Simulation summary

| Compound | Space group | System | Functional | Remark | Formation energy [eV] |
|---|---|---|---|---|---|
| Li5ScN2Te | P4/mmm | neutral native Li interstitial, relative to the pure elements, supercell of 36 atoms | PET-OMat-S (machine-learned potential) | - | 0.03 |
| ordered W0.5Mo0.5Ge0.5Si1.5 | P4mm | neutral missing Ge atom, relative to the pure elements, supercell of 24 atoms | GGA-PBEsol | - | 2.47 |
| corundum-type In2O3 | - | neutral missing In atom, 30-site supercell, μ_O at the O-rich limit | GGA-PBE | - | 4.46 |
| rock-salt TiN | Fm-3m | neutral H interstitial, 32-atom cell, N-rich | GGA-PBE | - | 2.40 |
| GeSi2N4 | Pm | neutral missing Ge atom (site 1 of 2), relative to the pure elements, supercell of 28 atoms | SevenNet-0 (machine-learned potential) | - | 8.44 |
| CaGa2GeTe | P63mc | neutral Ge on the Ga site (next to 1 Ga and 3 Te), relative to the pure elements, supercell of 30 atoms | GGA-PBE | - | 1.07 |
| Hf2TiC3 | P-3m1 | neutral N interstitial, 24-atom cell, from the pure elements | GGA-PBEsol | - | 3.12 |
| ordered Sn0.125Ge0.875S0.125Se0.875 | Pm | neutral native Ge interstitial, relative to the pure elements, supercell of 32 atoms | LDA | doubtful: it includes the strain energy of another functional's geometry | 1.08 |
| 2H-WSe2 | P63/mmc | neutral Se-on-W antisite, 24-atom cell, W-rich | PBE+D3(BJ) | - | 5.64 |
| ZrSiTe | P4/nmm | neutral missing Zr atom, relative to the pure elements, supercell of 24 atoms | AM05 | doubtful: it includes the strain energy of another functional's geometry | 4.31 |
| ordered GeSb2Se0.5Te3.5 | P1 | neutral Se on the Ge site (site 2 of 2), relative to the pure elements, supercell of 28 atoms | MACE-MPA-0 (machine-learned potential) | doubtful: it includes the strain energy of another functional's geometry | 0.85 |
| TaMoSe3Te | P3m1 | neutral Cu interstitial defect, relative to the pure elements, supercell of 24 atoms | r²SCAN | doubtful: it includes the strain energy of another functional's geometry | 0.66 |
| KReO4 | C2/c | neutral H interstitial defect, relative to the pure elements, supercell of 24 atoms | SevenNet-0 (machine-learned potential) | - | 0.53 |
| ZrV2O6H2 | - | neutral H vacancy in a sheet, 33-atom cell, from the pure elements | GGA-PBE | - | 0.44 |
| TaWSe4 | P-6m2 | neutral missing Ta atom, relative to the pure elements, supercell of 24 atoms | PBE+D3(BJ) | - | 3.94 |
| In3AlN3P | Pm | neutral P on the In site (site 2 of 3), relative to the pure elements, supercell of 32 atoms | GGA-PBEsol | - | -0.89 |
| Na2CdCl4 | Pbam | neutral native Cl interstitial, relative to the pure elements, supercell of 28 atoms | GGA-PBEsol | - | 1.19 |
| Mo6GaAl | Pm-3 | neutral Mo-on-Al antisite, 32-atom cell, from the pure elements | GGA-PBEsol | - | 1.89 |
| Ge2Y2Te5 | P-3m1 | neutral missing Te atom (next to 3 Y), relative to the pure elements, supercell of 36 atoms | WC | doubtful: it includes the strain energy of another functional's geometry | 3.26 |
| hexagonal close-packed Al | - | neutral N interstitial defect, relative to the pure elements, supercell of 36 atoms | MACE-MPA-0 (machine-learned potential) | - | -1.17 |
| Hf3ZrTi2N6 | P2/m | neutral C interstitial, 24-atom cell, from the pure elements | GGA-PBEsol | - | 4.09 |
| Al2BP3 | I-4m2 | neutral missing B atom, relative to the pure elements, supercell of 30 atoms | GGA-PBEsol | - | 2.26 |
| Mg2CdHgTe4 | P1 | neutral Te vacancy (next to 2 Cd and 2 Mg), 32-atom cell, from the pure elements | GGA-PBEsol | - | 2.78 |
| ordered In0.6Ga0.4P0.6Sb0.4 | Cm | neutral In on the Ga site (site 1 of 2), relative to the pure elements, supercell of 30 atoms | revPBE | doubtful: it includes the strain energy of another functional's geometry | 0.04 |